Calculated properties

At the DD-r²SCAN level, a Ta substitutional on Al (Ta_Al) in wurtzite AlN (total magnetization (μB): 2 for q = 0, 3 for q = -1) (remark: the carrier changes its orbital on the way; such barriers missed their lab check, and real ones can be far lower) shows an electron capture barrier from Marcus theory (initial charge state 0) of 0.00 eV.
According to HSE06 hybrid DFT, a Cu substitutional on Si (Cu_Si) in zinc blende SiC (total magnetization (μB): 3 for q = 0, 2 for q = -1) (remark: the spin is unsure; the carrier changes its orbital on the way; such barriers missed their lab check, and real ones can be far lower) has an electron capture barrier from Marcus theory (initial charge state 0) of 0.34 eV and a Marcus barrier for hole capture in charge state -1 of 1.14 eV.
According to DD-r²SCAN, a Zn substitutional on Hf (Zn_Hf) in hafnon (HfSiO4) (spin state with total moment 0 μB for defect charge 0 and 1 μB for defect charge -1, metastable form of the defect at charge -1) (remark: a lower electronic state was found; one charge is never the lowest (negative U); one vibration describes it poorly; such barriers missed their lab check, and real ones can be far lower) has an electron capture barrier from Marcus theory (initial charge state 0) of 0.47 eV, a classical hole capture barrier at charge -1 from the configuration coordinate diagram of 0.46 eV and a Marcus barrier for hole capture in charge state -1 of 0.27 eV.
According to HISS, Mg on Zr's site in monoclinic ZrO2 (space group P21/c) (net spin 1 μB at charge -1 and 0 μB at charge -2) (remark: one charge is never the lowest (negative U); the host also self-traps holes; such barriers missed their lab check, and real ones can be far lower) has a Marcus barrier for hole capture in charge state -2 of 0.00 eV.
According to HSE06 hybrid DFT, a Cd substitutional on Ge (Cd_Ge) in rutile GeO2 (total magnetization (μB): 2 for q = 0, 1 for q = -1) (remark: such barriers missed their lab check, and real ones can be far lower) has an electron capture barrier from Marcus theory (initial charge state 0) of 1.96 eV and a Marcus barrier for hole capture in charge state -1 of 0.00 eV.
At the HSE06 hybrid DFT level, a W–vacancy defect pair (W_Hf–V_Hf) in monoclinic HfO2 (space group No. 14) (total magnetization (μB): 1 for q = -1, 0 for q = -2) (remark: one charge is never the lowest (negative U); from an extrapolated curve; such barriers missed their lab check, and real ones can be far lower) shows an electron capture barrier from Marcus theory (initial charge state -1) of 1.23 eV.
At the HISS level, a N–vacancy defect pair (N_As–V_As) in ZB GaAs (total magnetization (μB): 0 for q = +1, 1 for q = 0) (remark: one charge is never the lowest (negative U); such barriers missed their lab check, and real ones can be far lower) shows an electron capture barrier from Marcus theory (initial charge state +1) of 0.01 eV, a classical hole capture barrier at charge 0 from the configuration coordinate diagram of 0.20 eV and a Marcus barrier for hole capture in charge state 0 of 0.09 eV.
At the HSE06 hybrid DFT level, a Nb substitutional on Mg (Nb_Mg) in periclase (MgO) (total magnetization (μB): 1 for q = +2, 2 for q = +1) (remark: the carrier changes its orbital on the way; such barriers missed their lab check, and real ones can be far lower) shows an electron capture barrier from Marcus theory (initial charge state +2) of 0.52 eV and a Marcus barrier for hole capture in charge state +1 of 1.09 eV.
According to DD-r²SCAN, a C substitutional on O (C_O) in hexagonal La2O3 (spin state with total moment 0 μB for defect charge +6 and 1 μB for defect charge +5, metastable form of the defect at charge +5) (remark: it has rearranged away from the named sites; one charge is never the lowest (negative U); an unsure charge correction; one vibration describes it poorly; such barriers missed their lab check, and real ones can be far lower) has an electron capture barrier from Marcus theory (initial charge state +6) of 0.41 eV.
At the HSE06 hybrid DFT level, a P substitutional on O (P_O) in wurtzite ZnO (total magnetization (μB): 1 for q = +4, 0 for q = +3) (remark: it has rearranged away from the named sites; one charge is never the lowest (negative U); the same atoms are lower as another defect; an unsure charge correction; one vibration describes it poorly; such barriers missed their lab check, and real ones can be far lower) shows an electron capture barrier from Marcus theory (initial charge state +4) of 0.09 eV, a classical hole capture barrier at charge +3 from the configuration coordinate diagram of 0.02 eV and a Marcus barrier for hole capture in charge state +3 of 0.01 eV.
According to DD-r²SCAN, a Br substitutional on O (Br_O) in monoclinic Ga2O3 (O site type: 3 × Ga at mean 1.91 Å, spin polarization 0 μB at q = +3 and 1 μB at q = +2) (remark: one charge is never the lowest (negative U); one vibration describes it poorly; the host also self-traps holes; from an extrapolated curve; such barriers missed their lab check, and real ones can be far lower) has a Marcus barrier for hole capture in charge state +2 of 0.29 eV.
At the HISS level, a Mg–vacancy defect pair (Mg_Ga–V_Ga) in hexagonal GaN (spin state with total moment 2 μB for defect charge 0 and 3 μB for defect charge -1, metastable form of the defect at charge 0) (remark: may be a broken-symmetry spin state; the spin is unsure; the carrier changes its orbital on the way; such barriers missed their lab check, and real ones can be far lower) shows a Marcus barrier for hole capture in charge state -1 of 0.32 eV.
According to HISS, a vacancy of Cd in zinc-blende CdTe (space group F-43m) (net spin 0 μB at charge 0 and 1 μB at charge -1) (remark: one charge is never the lowest (negative U); one vibration describes it poorly; from an extrapolated curve; such barriers missed their lab check, and real ones can be far lower) has an electron capture barrier from Marcus theory (initial charge state 0) of 0.02 eV, a classical hole capture barrier at charge -1 from the configuration coordinate diagram of 0.40 eV and a Marcus barrier for hole capture in charge state -1 of 0.08 eV.
According to HISS, W on Al's site in alpha-Al2O3 (space group R-3c) (net spin 0 μB at charge -3 and 1 μB at charge -4) (remark: one charge is never the lowest (negative U); an unsure charge correction; one vibration describes it poorly; a lower state was found; from an extrapolated curve; such barriers missed their lab check, and real ones can be far lower) has an electron capture barrier from Marcus theory (initial charge state -3) of 0.10 eV.
At the DD-r²SCAN level, the Be vacancy (V_Be) in bromellite (BeO) (total magnetization (μB): 1 for q = -1, 0 for q = -2) (remark: such barriers missed their lab check, and real ones can be far lower) shows a Marcus barrier for hole capture in charge state -2 of 0.75 eV.
According to HSE06 hybrid DFT, a Ge–vacancy defect pair (Ge_Si–V_O) in alpha-quartz SiO2 (total magnetization (μB): 0 for q = +2, 1 for q = +1) (remark: one charge is never the lowest (negative U); an unsure charge correction; other motions may carry the capture; the carrier changes its orbital on the way; one vibration describes it poorly; such barriers missed their lab check, and real ones can be far lower) has an electron capture barrier from Marcus theory (initial charge state +2) of 0.83 eV.
At the HISS level, a Ga–S defect pair (Ga_Si–S_Si) in Si-I (total magnetization (μB): 0 for q = +1, 1 for q = 0) (remark: such barriers missed their lab check, and real ones can be far lower) shows an electron capture barrier from Marcus theory (initial charge state +1) of 0.09 eV.
At the HSE06 hybrid DFT level, an O–H defect pair (O_N–H_i) in beta-Si3N4 (space group No. 176) (N site, CN = 3 (Si), d_avg = 1.73 Å, M = 1 μB (q = -1), 0 μB (q = -2), metastable at q = -2) (remark: one charge is never the lowest (negative U); the pair isn't bound at some charges; from an extrapolated curve; such barriers missed their lab check, and real ones can be far lower) shows an electron capture barrier from Marcus theory (initial charge state -1) of 0.27 eV, a classical hole capture barrier at charge -2 from the configuration coordinate diagram of 1.98 eV and a Marcus barrier for hole capture in charge state -2 of 1.63 eV.
At the HISS level, a Ga–vacancy defect pair (Ga_In–V_In) in bixbyite In2O3 (first In site 6-coordinate by O, mean 2.19 Å, second In site 6-coordinate by O, mean 2.19 Å, spin-only moments 1 μB (charge 0) and 0 μB (charge -1)) (remark: the host also self-traps holes; such barriers missed their lab check, and real ones can be far lower) shows a Marcus barrier for hole capture in charge state -1 of 0.18 eV.
At the HSE06 hybrid DFT level, a W–H defect pair (W_Hf–H_i) in HfZrO4 (space group No. 7) (spin state with total moment 2 μB for defect charge -1 and 1 μB for defect charge -2, metastable form of the defect at charge -1) (remark: the host also self-traps holes; such barriers missed their lab check, and real ones can be far lower) shows a Marcus barrier for hole capture in charge state -2 of 2.32 eV.
At the HISS level, the Al vacancy (V_Al) in rhombohedral perovskite LaAlO3 (total magnetization (μB): 3 for q = +2, 2 for q = +1) (remark: the same atoms are lower as another defect; the spin is unsure; such barriers missed their lab check, and real ones can be far lower) shows an electron capture barrier from Marcus theory (initial charge state +2) of 2.22 eV, a classical hole capture barrier at charge +1 from the configuration coordinate diagram of 0.02 eV and a Marcus barrier for hole capture in charge state +1 of 0.03 eV.
At the DD-r²SCAN level, an Ag substitutional on Si (Ag_Si) in zinc blende SiGe (ordered alloy, total magnetic moment 2 μB for q = -1 and 1 μB for q = -2) (remark: the spin is unsure; the carrier changes its orbital on the way; such barriers missed their lab check, and real ones can be far lower) shows an electron capture barrier from Marcus theory (initial charge state -1) of 0.05 eV and a Marcus barrier for hole capture in charge state -2 of 1.52 eV.
According to HSE06 hybrid DFT, a Cr substitutional on Ti (Cr_Ti) in anatase TiO2 (space group No. 141) (total magnetization (μB): 2 for q = 0, 3 for q = -1) (remark: the carrier changes its orbital on the way; the host also self-traps holes; such barriers missed their lab check, and real ones can be far lower) has a Marcus barrier for hole capture in charge state -1 of 0.11 eV.
According to r2SCAN meta-GGA, a N antisite on the B site (N_B) in BN (space group No. 216) (total magnetization (μB): 0 for q = 0, 1 for q = -1) (remark: a lower electronic state was found; from an extrapolated curve; such barriers missed their lab check, and real ones can be far lower) has an electron capture barrier from Marcus theory (initial charge state 0) of 0.11 eV.
According to DD-r²SCAN, Zn on Cu's site in Cu2O (space group Pn-3m) (net spin 0 μB at charge +1 and 1 μB at charge 0) (remark: other motions may carry the capture; such barriers missed their lab check, and real ones can be far lower) has an electron capture barrier from Marcus theory (initial charge state +1) of 0.21 eV.
At the DD-r²SCAN level, an As substitutional on In (As_In) in zinc blende InP (space group No. 216) (total magnetization (μB): 1 for q = +1, 0 for q = 0) (remark: such barriers missed their lab check, and real ones can be far lower) shows an electron capture barrier from Marcus theory (initial charge state +1) of 0.19 eV, a classical hole capture barrier at charge 0 from the configuration coordinate diagram of 0.98 eV and a Marcus barrier for hole capture in charge state 0 of 0.72 eV.
According to DD-r²SCAN, Rh on Ga's site in zinc-blende GaP (space group F-43m) (net spin 3 μB at charge -1 and 2 μB at charge -2) (remark: such barriers missed their lab check, and real ones can be far lower) has an electron capture barrier from Marcus theory (initial charge state -1) of 0.14 eV.
At the r2SCAN meta-GGA level, a N substitutional on O (N_O) in bixbyite Sc2O3 (total magnetization (μB): 2 for q = +3, 1 for q = +2) (remark: one charge is never the lowest (negative U); from an extrapolated curve; such barriers missed their lab check, and real ones can be far lower) shows an electron capture barrier from Marcus theory (initial charge state +3) of 1.80 eV and a Marcus barrier for hole capture in charge state +2 of 0.11 eV.
According to r2SCAN meta-GGA, Cd on Ti's site in tetragonal SrTiO3 (space group I4/mcm) (net spin 0 μB at charge 0 and 1 μB at charge -1) (remark: one charge is never the lowest (negative U); one vibration describes it poorly; the carrier changes its orbital on the way; depends on the cell's size; may include a distortion of the host itself; from an extrapolated curve; such barriers missed their lab check, and real ones can be far lower) has an electron capture barrier from Marcus theory (initial charge state 0) of 0.16 eV, a classical hole capture barrier at charge -1 from the configuration coordinate diagram of 0.64 eV and a Marcus barrier for hole capture in charge state -1 of 0.77 eV.
At the DD-r²SCAN level, an Al antisite on the As site (Al_As) in zinc blende AlAs (space group No. 216) (total magnetization (μB): 2 for q = 0, 1 for q = -1) (remark: such barriers missed their lab check, and real ones can be far lower) shows an electron capture barrier from Marcus theory (initial charge state 0) of 0.48 eV and a Marcus barrier for hole capture in charge state -1 of 0.78 eV.